Simulation summary

| Compound | Space group | System | Method | Remark | Softest optical mode frequency at q = 0 (negative if unstable) [cm^-1] |
|---|---|---|---|---|---|
| trigonal MgSnN2 | P3m1, #156 | - | PET-MAD-S 1.6 (machine-learned potential) | - | 140.7 |
| monoclinic InYAl2N4 | Pm, #6 | - | PET-OMat-S (machine-learned potential) | - | 119.5 |
| tetragonal LiCu2SbI6 | P4/m, #83 | - | SevenNet-l3i5+D3(BJ) (machine-learned potential) | - | -93.70 |
| MoSi2-type Au2Al | - | - | PBEsol | - | 91.41 |
| Bi2Te2S | - | ultrathin sheet, uniaxial ε = +2.4% along the shortest lattice translation | PBE | - | 31.90 |
| rhombohedral ZnHgF3 | R-3c, #167 | - | SevenNet-l3i5 (machine-learned potential) | - | -31.18 |
| monoclinic CaCH2S3Cl | C2/m, #12 | - | SevenNet-0 (machine-learned potential) | doubtful: it relaxed to a cell whose proportions differ from the given one's by over 8% | 32.50 |
| rhombohedral BaHfSe2 | R3m, #160 | - | MACE-MPA-0 (machine-learned potential) | - | 34.90 |
| rhombohedral BaZnC2O6 | R-3m, #166 | - | PBEsol+D3(BJ) | - | -83.15 |
| NiAs-type NiTe | - | +1% biaxial strain in (0001), no Poisson relaxation | MACE-MPA-0 (machine-learned potential) | - | 77.92 |
| hexagonal Pd4GeTi | P-6m2, #187 | - | SevenNet-l3i5 (machine-learned potential) | - | 39.43 |
| anatase-type SnO2 | - | - | LDA | - | 148.3 |